First-principles data

Calculations on the reaction O-Fe(C5H5)* + NH3 → O-Fe(NH2)* + CpH (co-reactant's ligand exchange; following O-H* + FeCp2 → O-Fe(C5H5)* + CpH; the grafted Fe is bonded to one O and one OH of the surface) on silanol-terminated SiO2(101) in the α-cristobalite structure, αOH = 4.9 OH/nm² (single silanols only) (periodic surface cell, 1.63 nm²) with HSE06-D3(BJ)//r2SCAN+rVV10 (remark: not checked against measurements) yield an adsorption energy before reaction (negative if bound) of -0.97 eV, a ΔE_rxn from the separated reactants to the separated products of 0.64 eV, a reaction energy ΔE, separated reactants → separated products, at the most favorable site found of 0.55 eV, a reaction energy excluding product desorption (separated reactants to adsorbed products) of -0.19 eV and a desorption energy of the gas-phase product of 0.82 eV.